Co4Si7P (space group P-43m) was studied in DFT (r2SCAN), where its net magnetic moment equals 0.0 μB/atom. InSnS2 (space group R-3m) was studied in r2SCAN+rVV10, for the best-conducting or the mean polarisation (remark: above a zero of ε1 at 1.00 eV that is too damped to count), where its energy of the lowest plasmon for the best-conducting or the mean polarisation equals 7.52 eV.